First-principles data

* amorphous indium-zinc oxide (2:1 In:Zn), O atom (bonded to 3 In and 1 Zn; to 2 In and 1 Zn without the defect; 3.07 Å from the defect) at an O vacancy (charge 0; the missing O was bonded to 3 In; nearest metals In at 1.9 Å, In at 2.0 Å, In at 2.5 Å, Zn at 3.0 Å and Zn at 3.1 Å): DFT-r2SCAN (remark: not checked against measurements; a learned potential made the glass; with the core hole its sign may differ) initial-state O 1s core-level binding energy shift relative to the O average in the defect-free film -0.01 eV, initial-state ΔBE(O 1s) vs. the same atom without the defect 0.08 eV
* a-In–Ga–Zn–O with cation ratio In:Ga:Zn = 2:3:1, O atom (bonded to 2 Ga and 1 Zn; 3.10 Å from the defect) at an O vacancy holding one H (charge -1; as H on metal; the missing O was bonded to 1 In, 2 Ga and 1 Zn; nearest metals In at 1.6 Å, Ga at 2.0 Å, Ga at 2.1 Å, Zn at 2.7 Å and Ga at 3.5 Å): DFT-r2SCAN (remark: not checked against measurements; a learned potential made the glass; it may ionize in a larger cell; metals trap two of the electrons, and in HSE06 such forms are almost never as stable as charge +1; without the cell's charged background, about 0.2 eV higher per unit of positive charge; with the core hole its sign may differ) initial-state O 1s core-level binding energy shift relative to the O average in the defect-free film 0.03 eV, initial-state ΔBE(O 1s) vs. the same atom without the defect 0.12 eV